Calculated properties

Within PBEsol ΔSCF on r²SCAN+rVV10 geometries, a C atom (bonded to 3 H and C; one of 4 alike) of intact adsorbed Si(OEt)4 on pristine Mo(110) (surface concentration Γ = 0.89 nm⁻²) (remark: not checked against measurements; partly dissociated, with a bond stretched by over 18%; the hole is probably overscreened in this small cell; a charge-transfer final state, so the main line may lie higher) is found to have a core-level C 1s binding-energy shift (relative to C bonded to 3 H and C in gaseous Si(OEt)4, after adding the adsorbate-free surface's work function) of -0.07 eV.

Within HSE06 ΔSCF on r²SCAN+rVV10 geometries, a C atom (in a molecule with no bond to the surface; bonded to H and 2 C; one of 2 alike) of intact adsorbed pyrrole on low-cristobalite SiO$_{2}$ (101) facet terminated by single silanols at 4.9/nm² (surface concentration Γ = 0.61 nm⁻²) (remark: not checked against measurements) is found to have a core-level C 1s binding-energy shift (relative to C bonded to H and 2 C in gaseous pyrrole) of 0.00 eV.

Within HSE06 ΔSCF on r²SCAN+rVV10 geometries, a C atom (in C3H9Si; bonded to 3 H and Si; one of 3 alike) of the adsorbed product of the step O-H* + SiMe3(NMe2) → O-SiMe3* + HNMe2 on amorphous HfO2 with 6.7 OH per nm² (coverage 0.84 per nm²) (remark: not checked against measurements; one small patch, and a learned potential made the glass; the product may have lower forms) is found to have an E$_{B}$(C 1s) − E$_{B}$(C 1s of C bonded to 3 H and one Si in SiMe3(NMe2) gas) of -1.16 eV.

Within HSE06 ΔSCF on r²SCAN+rVV10 geometries, a C atom (bonded to 3 H and C; one of 8 alike) of intact adsorbed Ti(OiPr)4 on clean α-Al$_{2}$O$_{3}$(0001) (surface concentration Γ = 0.73 nm⁻²) (remark: not checked against measurements) is found to have a core-level C 1s binding-energy shift (relative to C bonded to 3 H and C in gaseous Ti(OiPr)4) of -0.15 eV.

A C atom (in C7H9; bonded to 3 H and C) of the adsorbed product of the step Ru(EtCp)2 → Ru(EtCp)* + EtCp* on O(2×2)/Ru(0001) surface with hcp-site O at 1/4 ML coverage (surface concentration Γ = 0.99 nm⁻²) was studied in PBEsol ΔSCF on r²SCAN+rVV10 geometries (remark: not checked against measurements; the product may have lower forms; the hole is probably overscreened in this small cell), where its core-level C 1s binding-energy shift (relative to C bonded to 3 H and C in gaseous Ru(EtCp)2, after adding the adsorbate-free surface's work function) equals 0.22 eV.